Crystal, Symmetry, System, Theory, Remark, Result
RuRh2NiAl4, Amm2, -, r²SCAN, -, cell length a 4.158 angstrom; cell parameter along the b axis 5.964 angstrom; c 8.300 angstrom
intermetallic Ba2CuZn3Sn4, "P-4m2, no. 115", "neutral He interstitial defect (He_i), 30 atoms per supercell, pure elements as reference", SevenNet-0 (machine-learned potential), -, formation enthalpy -0.40 eV
BaZn5, Cmcm, "Cd substituting for Zn (site 2 of 3), 1 in 20", PBEsol, -, energy of substitution 0.24 eV
InGa3P3As, "Pm, no. 6", -, PBEsol, -, calculated widest band gap in the vicinity of the Fermi level 0.851 eV; calculated energy of the lowest unoccupied state relative to the highest occupied state 0.851 eV
Cs2MnFeC6N6, "I4/mmm, no. 139", -, rMS-RPBEl, -, density of states within about 0.4 eV of the Fermi energy 0.099 states/eV per atom; spin polarization near the Fermi level -93.80 %; largest atomic spin magnetic moment 0.913 μB
strontium rhodium germanide Sr2Rh5Ge4, "Fmmm, no. 69", "Sb substituting for Ge (Sb_Ge), 1 out of 12", HSE06, -, density of states within about 0.4 eV of the Fermi energy 0.248 states/eV per atom
Ni2CuIn2, P-3m1, -, SevenNet-0 (machine-learned potential), -, lowest optical phonon frequency at Γ (imaginary shown as negative) 87.33 cm^-1
magnesium iridium cobalt boride Mg2Ir5CoB2, "P4/mbm, no. 127", "neutral Co monovacancy (V_Co), 40 atoms per supercell, pure elements as reference", N12, doubtful: it includes the strain energy of another functional's geometry, formation enthalpy 1.60 eV
D019 WIr3, "P63/mmc, no. 194", -, TM, doubtful, density of states within about 0.2 eV of the Fermi energy 0.520 states/eV per atom
HgZn5S4Se2, "P3m1, no. 156", -, HSE12, -, calculated widest band gap in the vicinity of the Fermi level 2.149 eV; calculated energy of the lowest unoccupied state relative to the highest occupied state 2.149 eV
intermetallic Ni3AuBi8, "R-3, no. 148", "(0001) surface plane, thickness t = 11.2 Å", HSE06, "doubtful: the cells may differ in a second way, such as a distortion that only some of them made, so their differences needn't come from the stated change", work function φ 4.14 eV
intermetallic Y3Cu4Zn2, "C2/m, no. 12", "(010) surface plane, thickness t = 8.5 Å", r²SCAN, -, average nearest-neighbor distance 2.590 angstrom; film thickness (nucleus to nucleus) 6.454 angstrom; minimum interatomic distance 2.372 angstrom
platinum tantalum selenide PtTa2Se6, "C2/m, no. 12", "2D form, 1 ML", r²SCAN+D3(BJ), -, ΔEf -0.68 eV per atom
potassium cadmium oxide K2CdO2, "Pbcn, no. 60", "(010) surface plane, thickness t = 9.2 Å", PBEsol, -, ionisation energy 3.38 eV
rubidium calcium chloride, "P4/mbm, no. 127", "(100) surface plane, thickness t = 7.4 Å", HSE06, -, average nearest-neighbor distance 2.774 angstrom; film thickness (nucleus to nucleus) 6.556 angstrom; minimum interatomic distance 2.588 angstrom
intermetallic Zr2AuAg, "P4mm, no. 99", -, PET-OMAD-S (machine-learned potential), without LO-TO splitting, highest optical phonon frequency at Γ 210 cm^-1